Simulation summary

Fe$_{3}$Co$_{4}$Ge(101) [P4/mmm], outermost layer a half layer of FeGe, subsurface 2 Co
functional: r²SCAN
m$_{loc}$ of the uppermost Fe sites: 3.19 μB
m$_{loc}$ of the uppermost Co sites: 1.81 μB

CoIn$_{2}$(001) [P-1], outermost layer In, subsurface CoIn$_{2}$
functional: r²SCAN
m$_{loc}$ of the uppermost Co sites: 1.37 μB

Ag2CuP4O12 [C2/c], (001) surface, ending in O over O and P
functional: r²SCAN
m$_{loc}$ of the uppermost Cu sites: 0.72 μB

YMnAlO$_{5}$(101) [Pbam], outermost layer a half layer of O, subsurface a half layer of Al, a half layer of Al, YO$_{4}$, a half layer of O and 2 Mn
functional: r2SCAN+U
m$_{loc}$ of the uppermost Mn sites: 2.48 μB

YbCuSi(10-10) [P6$_{3}$/mmc], outermost layer a half layer of Yb, subsurface CuSi
functional: r²SCAN
m$_{loc}$ of the uppermost Yb sites: 0.02 μB

(100)-oriented CuB2S4O16 surface [No. 2], terminated by O over O
functional: r²SCAN
m$_{loc}$ of the uppermost Cu sites: 0.73 μB

BaMgMnF$_{7}$(12-1) [P2$_{1}$/c], outermost layer a half layer of F, subsurface a half layer of F and F
functional: r2SCAN+U
m$_{loc}$ of the uppermost Mn sites: 3.18 μB

HfV$_{2}$(001) [I4$_{1}$22], outermost layer a half layer of V, subsurface Hf
functional: r²SCAN
m$_{loc}$ of the uppermost V sites: 1.97 μB

CaCo2F6 [P-31m], (10-10) surface, ending in CoF2 over CaF2
functional: r2SCAN+U
m$_{loc}$ of the uppermost Co sites: 2.50 μB

orthorhombic perovskite EuNbO$_{3}$(011), outermost layer a half layer of Nb, subsurface O
functional: r²SCAN
m$_{loc}$ of the uppermost Eu sites: 6.59 μB

C$_{18}$H$_{20}$CuN$_{4}$O$_{6}$(010) [P-1], outermost layer H, subsurface O (out of COH), N, H, C, CH (out of COH), CH, C and C
functional: r2SCAN+rVV10
m$_{loc}$ of the uppermost Cu sites: 0.64 μB

TiMnSi$_{2}$(010) [Pbam], outermost layer a half layer of Mn, subsurface 2 Ti
functional: r²SCAN
m$_{loc}$ of the uppermost Mn sites: 3.69 μB